Calculated properties

## VW₂HfC₄ (No. 139)
GGA-PBEsol results
softest optical mode frequency at q = 0 (negative if unstable): 109.6 1/cm

## Cd₂CaCs₂S₄ (No. 12)
HSE results
calculated E_g: 3.00 eV

## ordered Cd₀.₇₅Hg₀.₂₅Te (No. 160), +1.5% axial strain in the [11̄00] direction
r²SCAN results
calculated E_g: 0.47 eV
experimental value: Cd0.75Hg0.25Te (alloy, F-43m): optical gap 1.15 eV (film, electrodeposited as x = 0.72, annealed at 300 C with Hg loss, optical absorption)

## CaBeF₄ (calcium fluoroberyllate) (No. 88)
SevenNet-0 (machine-learned potential) results
bulk modulus B_0: 78 GPa

## NbTaCSe₂ (No. 12)
DFT-LDA results
average volume per atom: 16.6 Å³/atom

## Rb₂SeBr₄ (No. 139)
BLYP results
Hill-averaged shear modulus G_H: 3.68 GPa
VRH Young's modulus: 9.38 GPa
elastic modulus C11: 14.19 GPa
elastic modulus C12: 3.34 GPa
elastic modulus C13: 3.58 GPa

## Al₂BiLaO₆ (No. 44), -1.5% axial strain in the [100] direction
r²SCAN results
softest optical mode frequency at q = 0 (negative if unstable): 55.64 1/cm

## Ti3Ru (Cmcm)
GGA-PBEsol results
electron-phonon resistivity at 300 K: 36.4 μΩ-cm

## Ni₅Mn (No. 65)
GGA-PBEsol results
softest optical mode frequency at q = 0 (negative if unstable): 192.3 1/cm

## InAuYLi (No. 216)
GGA-PBEsol results
E_form: -0.69 eV atom⁻¹

## InZnRh₂ (No. 123)
HSE03 results
remark: without LO-TO splitting
maximum zone-center phonon frequency (no LO-TO splitting): 211 1/cm

## TlHCl (I4/mmm)
r²SCAN results
remark: doubtful: two programs disagree under PBEsol
directional harmonic mean hole mass ⟨1/m_h*⟩⁻¹: 1.270 m_0